hexagonal SrZrAs2 (P63/mmc, hexagonal) was studied in DFT-r2SCAN, where its average volume per atom equals 25.0 Å³ per atom.